DFT results

SevenNet-l3i5 (machine-learned potential) predicts that TaCrN2 in P-3m1 (remark: without LO-TO splitting) has a highest phonon wavenumber at q = 0 (without LO–TO splitting) of 466 cm⁻¹.